DFT results

Crystal; Space group; Functional; E_form [eV atom⁻¹]
Mg4Mo3O12; Pnma; r2SCAN+U; -2.4
CoGa15Si16O48; P31m; PBE0; -2.4